First-principles data

Task: estimate the DFT-HSE06 result for Br2 Ca2 Cu2 O4 Yb1 in I4/mmm.
Answer: largest unsigned sphere-projected magnetic moment among ytterbium sites 0.89 Bohr magnetons and largest unsigned sphere-projected magnetic moment among copper sites 0.39 Bohr magnetons

Q: What does DFT-r2SCAN give for Ga1 Ru1 Sr1 in P4/nmm?
A: The DOS(EF) is 0.54 per eV per atom.

Q: What does DFT-r2SCAN give for In1 Pd12 Zn3 in P4/mmm?
A: The L* (CIELAB colour) is 83, the a* is 0.00, the CIELAB yellow-blue coordinate b* is 3 and the chroma in the CIE L*a*b* colour space is 3.

Task: estimate the DFT-HSE06 result for Br6 K5 Li1 in C2/m.
Answer: computed minimum direct band gap 5.58 eV, computed band gap including spin-orbit coupling 5.42 eV and computed minimum direct band gap with spin-orbit coupling 5.42 eV

Task: estimate the DFT-r2SCAN result for Zr4Nb2C3S3 in C2/c.
Answer: distance between the nearest niobium and carbon atoms 2.23 angstrom, distance between the nearest zirconium and carbon atoms 2.31 angstrom and distance between the nearest zirconium and sulfur atoms 2.66 angstrom

Task: estimate the DFT-r2SCAN result for Ba3 Bi1 O9 Ru2 in P-3m1.
Answer: magnetic moment 0.00 μB per atom

Q: What does DFT-r2SCAN give for Hf1 Ir2 Ru1 in P4/mmm?
A: The absorptive part of the interband relative permittivity at 0.5 eV is 59, the absorptive part of the interband relative permittivity at 0.75 eV is 49, the absorptive part of the interband relative permittivity at 1 eV is 40, the absorptive part of the interband relative permittivity at 1.25 eV is 40, the absorptive part of the interband relative permittivity at 1.5 eV is 25 and the absorptive part of the interband relative permittivity at 2 eV is 22.

Task: estimate the DFT-HSE06 result for F5 Li1 U1 in I4_1/a.
Answer: computed minimum direct band gap 3.34 eV

Q: What does DFT-r2SCAN give for Ga1 H1 Se2 in Pna2_1?
A: The hole effective mass along the a axis is 0.42 mₑ, the effective hole mass parallel to b is 2.2 mₑ and the mh* (∥ c) is 2.9 mₑ.

Task: estimate the DFT-r2SCAN result for Ir2 Nb5 Ta5 in C2/m.
Answer: number of 5d electrons per tantalum atom in filled states 4.0, band center ε_5d − EF of occupied Ta states -2.09 eV, number of 4d electrons per niobium atom in filled states 4.3, band center ε_4d − EF of occupied Nb states -2.21 eV, number of 5d electrons per iridium atom in filled states 7.8 and band center ε_5d − EF of occupied Ir states -3.76 eV

Q: What does r2SCAN+rVV10 give for CsBaLaCl6 in P-31c?
A: The distance between the nearest lanthanum and chlorine atoms is 2.79 angstrom, the distance between the nearest barium and chlorine atoms is 3.06 angstrom and the distance between the nearest cesium and chlorine atoms is 3.43 angstrom.

Q: What does DFT-r2SCAN give for Ag1 Al3 Ge4 La2 in P-4m2?
A: The heat of formation is -0.42 eV atom⁻¹.

Task: estimate the DFT-r2SCAN result for In3 Pt2 Sc1 Ti2 in Amm2.
Answer: heat of formation -0.73 eV atom⁻¹

Q: What does DFT-r2SCAN give for Y2Ir2In3 in C2/m?
A: The plasma energy ħω_p is 3.83 eV, the Fermi-surface rms average of vF is 5.15 ×10⁵ m/s, the λ × ρ0 is 19.0 ×10⁻¹⁶ Ω m², the minimum plasma energy ħω_p is 3.33 eV, the largest principal plasma frequency is 4.09 eV and the product of resistivity and electron mean free path along the most favourable axis is 16.1 ×10⁻¹⁶ Ω m².

Task: estimate the DFT-r2SCAN result for LaAu2(SO4)4 in C2/m.
Answer: onset of opposite-spin states below the top of the valence band 1.43 eV and energy of the other spin channel's band edge above the conduction band minimum 0.00 eV

Q: What does DFT-r2SCAN give for Ag1 Au1 Ca1 in C2/m?
A: The heat of formation is -0.55 eV atom⁻¹.

Q: What does DFT-r2SCAN give for Ag5 Au1 F8 in I-4?
A: The bulk modulus is 48 GPa.

Task: estimate the DFT-r2SCAN result for V2FeRuAs2 in Pm.
Answer: convex hull distance ΔE_hull 47 meV per atom, cohesive energy Ec 4.75 eV atom⁻¹ and calculated density 7.68 g/cm^3

Q: What does DFT-r2SCAN give for In1 Ir4 La8 in C2/m?
A: The elastic tensor component C44 is 20.0 GPa, the elastic tensor component C55 is 13.4 GPa, the elastic tensor component C66 is 17.6 GPa, the elastic tensor component C15 is 3.6 GPa, the elastic tensor component C25 is -0.5 GPa and the elastic tensor component C35 is -8.1 GPa.

Task: estimate the DFT-r2SCAN result for Mn1 Ni3 in C2/m.
Answer: average Mn Bader charge 0.59 e and average Ni Bader charge -0.20 e

Task: estimate the r2SCAN+U result for Eu1 Np1 O8 P2 in P-1.
Answer: heat of formation -3.17 eV atom⁻¹

Q: What does DFT-r2SCAN give for SrCu3O4 in Pm-3n?
A: The bulk modulus is 155 GPa.

Q: What does DFT-r2SCAN give for Cu2 Pt3 Rh1 in P4/mmm?
A: The average interband ε₂ between 800 and 2500 nm is 62.

Q: What does r2SCAN+rVV10 give for Hf1 Sc1 Te4 in P2/m?
A: The reflectivity at 450 nm is 29 %, the reflectivity at 550 nm is 44 %, the reflectivity at 633 nm is 42 % and the reflectivity at 650 nm is 41 %.